CHGNet 0.3.0+D3(BJ) (machine-learned potential) predicts that WMoSe4 (C2/m) (-1.5% uniaxial strain along [010]) has a volume of 19.8 Å3/atom.
PBE+U gives Mn₉Cr₃Gd₂As₇ (P6̄, #174) a total magnetic moment per atom of 0.55 μB per atom.
PBEsol gives Cr2Tl (I4/mmm) (+1.5% uniaxial strain along [001], other dimensions held) an average nearest-neighbor distance of 2.544 angstrom, a d_min(Tl–first shell) of 2.864 angstrom and a first-shell Tl bond distance (max.) of 3.032 angstrom.
r²SCAN predicts that Ge2ZrHfO6 (P4/mmm) (remark: doubtful) has a reciprocal of the direction-averaged inverse hole effective mass of 1.613 m_0.
LDA gives L10 AlTi a bulk modulus B of 128 GPa. When AlTi (γ, P4/mmm) is measured, the bulk modulus is 111 GPa.
PBEsol gives SnZn₂GeN₄ (Pc, #7) (uniaxial [100] strain of -1%) a lattice parameter a of 5.281 angstrom, a b lattice parameter of 6.599 angstrom, a lattice parameter c of 5.642 angstrom, a volumetric mass density of 6.387 g/cm³, an average nearest-neighbor distance of 1.942 angstrom and a d_min(Ge–first shell) of 1.857 angstrom.
LDA gives IrRh2Al3 (C2/m) (-3.6% biaxial strain in the (001) plane, other dimensions held) a computed bandgap of 0.00 eV.
PBE predicts that Pt4Sn3Si3 (P-6m2) has an average DOS within approximately ±0.2 eV of the Fermi level of 0.334 states/eV per atom.